a mean-field microkinetic model on optB88-vdW//rev-vdW-DF2 (worse than guessing on published processes) predicts that thermal ALD growth of Rh on the (111) face of rhodium by successive exposures to (η5-cyclopentadienyl)bis(η2-ethene)rhodium, O2 and H2 (doses: 10 Pa for 2 s then 100 Pa for 10 s then 100 Pa for 10 s, with 5 s purges) (remark: this model missed its lab check; the model has no sink for the precursor's carbon, so any that stays limits growth; no sign that the precursor is stable) has an upper temperature limit of the ALD window (scanned from 50 to 400 °C) of 400 °C.

a mean-field microkinetic model on rev-vdW-DF2 (worse than guessing on published processes) gives HCOOH-based thermal ALD of ruthenium from [Ru(η⁵-2,4-Me2C5H5)2] on Ru(0001) (doses: 10 Pa for 2 s then 100 Pa for 10 s, with 5 s purges, dmpd: 2,4-dimethylpentadienyl) (remark: this model missed its lab check; the model has no sink for the precursor's carbon, so any that stays limits growth; no sign that the precursor is stable; rests on which adsorbates are assumed to crowd each other; the precursor may go on decomposing, so the real window may end far lower; the film may be impure) an upper temperature limit of the ALD window (scanned from 50 to 400 °C) of 400 °C.